Calculated properties

pristine TiN(100), reaction [I]* + Ru(EtCp)2 → EtCp* + [I]Ru(EtCp) (Ru(EtCp)2 = bis(ethylcyclopentadienyl)ruthenium) at a full inhibitor layer of iodoethane (bound by EtI → C2H5* + I*; 1.7 per nm²), 1.78 nm² cell, gas at 10 Pa by transition-state theory on r²SCAN+rVV10 (remark: not checked against measurements; no saddle was found; the products lie above the transition state; with estimated vibrations) → log10 of the reaction probability at 250 °C -20.3